When Ir-193 Moessbauer spectrometry of IrCaGe<sub>2</sub>Si [#107] is calculated with r2SCAN meta-GGA, the isomer shift (IS) at the Ir site relative to Ir metal is 0.51 mm/s. When AgCuSc<sub>2</sub> [#123] is calculated with r2SCAN meta-GGA, the D(E<sub>F</sub>) is 0.66 per eV per atom.